* FeBiCaO<sub>5</sub> (P2<sub>1</sub>/c, monoclinic): r2SCAN+U density-of-states mass of conduction electrons 0.71 m_e, N<sub>c</sub> at room temperature 1.5e+19 per cm³, splitting between the lowest CB and the next like-spin CB 0.50 eV, m<sub>h</sub> 11 m_e, density of states effective mass of holes 10 m_e, N<sub>v</sub> at room temperature 7.9e+20 per cm³
* Hf<sub>3</sub>Mg (I4/mmm, tetragonal): DFT (r2SCAN) unscreened intraband plasma energy 2.39 eV, energy of the lowest-lying plasmon 7.23 eV, plasmonic quality factor −ε<sub>1</sub>/ε<sub>2</sub> at 633 nm 0.10, absorptance averaged over the solar spectrum in the opaque limit 39 %, visible light transmittance of a 10 nm film 21 %, spectral extent of optical hyperbolicity 0.00 eV